Q: What does r²SCANh give for Be₇B₂₆ (space group No. 1)?
A: The computed min. direct gap is 1.16 eV and the mass density is 2.33 g/cc.

Q: What does HSE06 give for K₂S₂O₇ (space group No. 1)?
A: The computed min. direct gap is 7.32 eV.